Calculated properties

## surface reaction MoI3_ads → MoI2_ads + I_ads on single-crystal Mo(110)
r2SCAN+rVV10//rev-vdW-DF2 results
remark: the same calculation in rev-vdW-DF2 missed its lab check; a bond is so stretched that an adsorbate may be little more than its pieces; the barrier may be too low, as DFT didn't follow the whole path
activation barrier from the adsorbed reactant: 0.17 eV

## cyclo[C(CH2CH3)(SiI2)CHCHCHCH]* → cyclo[C(CH2CH3)(SiI)CHCHCHCH]* + I* on the Si-terminated (111) surface of NiSi2
rev-vdW-DF2 results
remark: this method missed its lab check
activation barrier from the adsorbed reactant: 0.43 eV

## the reaction WOBr2* → WBr2* + O* on W(110)
RPBE//rev-vdW-DF2 results
activation barrier from the adsorbed reactant: 0.17 eV

## dissociation step *CH3NC(CH3)(O)NCH3 → *CH3NC(CH3)O + *CH3N on the (10-15) facet of Ru
optB88-vdW//rev-vdW-DF2 results
remark: the same calculation in rev-vdW-DF2 missed its lab check
activation barrier from the adsorbed reactant: 0.49 eV

## reaction Zr(N(CH3)2)2(Cp)* → Zr(N(CH3)2)(Cp)* + N(CH3)2* on Si-terminated ZrSi2(021) (axes c < a < b)
optB88-vdW//rev-vdW-DF2 results
remark: the same calculation in rev-vdW-DF2 missed its lab check; the barrier may be far too high, as the path may not begin at the reactant's lowest pose
activation barrier from the adsorbed reactant: 0.32 eV

## surface reaction CHCHCHCHCCHO_ads → CCHCHCHCCHO_ads + H_ads on single-crystal Ir(211)
RPBE//rev-vdW-DF2 results
activation barrier from the adsorbed reactant: 0.72 eV

## SiBr3Cl* decomposition to SiBr2Cl* + Br* on the Si termination of C49-TiSi2(021) in the a < c < b cell setting
RPBE//rev-vdW-DF2 results
remark: DFT didn't follow the whole path; the reactant is unbound in this method, so this means little
activation barrier from the adsorbed reactant: 0.88 eV

## the reaction SiCl2N(CH3)2* → SiClN(CH3)2* + Cl* on Si-terminated hexagonal MoSi2(10-11)
RPBE//rev-vdW-DF2 results
activation barrier from the adsorbed reactant: 0.38 eV

## the reaction SiH3SiH* → SiH3* + SiH* on Si-terminated tetragonal WSi2(112)
r2SCAN+rVV10//rev-vdW-DF2 results
remark: the same calculation in rev-vdW-DF2 missed its lab check
activation barrier from the adsorbed reactant: 0.73 eV

## dissociation step *Al(C2H5)Cl2 → *AlCl2 + *C2H5 on the (110) facet of NiAl terminated by both Al and Ni
RPBE//rev-vdW-DF2 results
activation barrier from the adsorbed reactant: 0.74 eV
energy of the transition state relative to the gas-phase reactant: 0.14 eV

## scission of surface-bound CCN into surface-bound CN and a carbon adatom on the Co/Si termination of CoSi(100)
r2SCAN+rVV10//rev-vdW-DF2 results
remark: the same calculation in rev-vdW-DF2 missed its lab check; the slab's lower magnetic state isn't used
activation barrier from the adsorbed reactant: 1.90 eV

## CCCC* → 2 C2* on Ni/Si-terminated NiSi(111)
optB88-vdW//rev-vdW-DF2 results
remark: the same calculation in rev-vdW-DF2 missed its lab check; the saddle has no imaginary mode on a rigid slab
activation barrier from the adsorbed reactant: 1.51 eV

## reaction Rh(cod)(Cp)* → Rh(cyclo[CCHCHCHCH])(cod)* + H* on Rh(111) precovered with 1.3 (Cp) per nm², 1.57 nm² cell, cod: 1,5-cyclooctadiene
rev-vdW-DF2 results
remark: this method missed its lab check on clean surfaces' barriers
activation barrier from the adsorbed reactant: 0.31 eV
energy of the transition state less that on the clean surface, both relative to the gas: 0.16 eV

## the reaction SiCl3F* → SiCl3* + F* on Si-terminated TaSi2(10-12)
RPBE//rev-vdW-DF2 results
remark: the saddle is mainly another motion than the bond's breaking; the reactant is unbound in this method, so this means little
activation barrier from the adsorbed reactant: 0.88 eV

## Sc(CH3C(CH2)CH3)I2* → ScI2* + CH3C(CH2)CH3* on the Al/Sc-terminated Al3Sc(111) surface
RPBE//rev-vdW-DF2 results
activation barrier from the adsorbed reactant: 1.03 eV

## the reaction NiCl2* → NiCl* + Cl* on Ni-terminated δ-Ni2Si(100) (axes b < a < c)
RPBE//rev-vdW-DF2 results
activation barrier from the adsorbed reactant: 0.22 eV
energy of the transition state relative to the gas-phase reactant: -2.52 eV

## decomposition of adsorbed Al(CH3)I to adsorbed AlI and adsorbed CH3 on Al-terminated θ-CuAl2(001)
r2SCAN+rVV10//rev-vdW-DF2 results
remark: the same calculation in rev-vdW-DF2 missed its lab check
activation barrier from the adsorbed reactant: 0.60 eV

## formation of 2 carbon adatoms from surface-bound C2 on the Si-terminated (10-12) facet of NbSi2
r2SCAN+rVV10//rev-vdW-DF2 results
remark: the same calculation in rev-vdW-DF2 missed its lab check; the saddle has no imaginary mode on a rigid slab
activation barrier from the adsorbed reactant: 1.54 eV

## Co(CH3CH(CH3)NCHCHNC(CH3)CH3)* → Co* + CH3CH(CH3)NCHCHNC(CH3)CH3* over the Al/Co-terminated CoAl (110) surface
rev-vdW-DF2 results
remark: this method missed its lab check; the saddle has no imaginary mode on a rigid slab; the program warned about an electronic state
activation barrier from the adsorbed reactant: 1.08 eV

## reaction Ru(dmbd)* → Ru* + dmbd* on Al-terminated RuAl(100), dmbd: 2,3-dimethylbutadiene
rev-vdW-DF2 results
remark: this method missed its lab check; DFT didn't follow the whole path
activation barrier from the adsorbed reactant: 1.36 eV

## *CH3CN → *CH2CN + *H on the N/Ti-terminated TiN(100) facet
rev-vdW-DF2 results
remark: this method missed its lab check
activation barrier from the adsorbed reactant: 1.08 eV
energy of the transition state relative to the gas-phase reactant: 0.40 eV

## the reaction SiN* → N* + Si* on Al-terminated Al3Ti(110)
r2SCAN+rVV10//rev-vdW-DF2 results
remark: the same calculation in rev-vdW-DF2 missed its lab check
activation barrier from the adsorbed reactant: 0.54 eV

## reaction Ta(N(CH3)2)2* → Ta(N(CH3)2)* + N(CH3)2* on N-terminated ε-TaN(10-11)
r2SCAN+rVV10//rev-vdW-DF2 results
remark: the same calculation in rev-vdW-DF2 missed its lab check
activation barrier from the adsorbed reactant: 0.98 eV